1. am-InGaZnO$_{4}$, O atom (neighbours Ga at 1.83 Å (which has 3 O), Zn at 1.96 Å (4 O), In at 2.02 Å (5 O); 3.1 Å from the defect) at an O vacancy (charge +1; the missing O was bonded to 1 In, 1 Ga and 1 Zn; nearest metals Ga at 1.9 Å, Zn at 2.3 Å, In at 2.5 Å, Zn at 3.2 Å and In at 3.4 Å): LAK on r2SCAN geometries (remark: not checked against measurements; a learned potential made the glass; it may ionize in a larger cell; this form is never the stable one in HSE06) isotropic component of the ¹⁷O hyperfine tensor -58.0 MHz, oxygen-17 principal hyperfine parameter A of smallest magnitude -52.5 MHz, principal ¹⁷O HFCC (middle in magnitude) -52.6 MHz, ¹⁷O HFC tensor principal value of greatest magnitude -68.9 MHz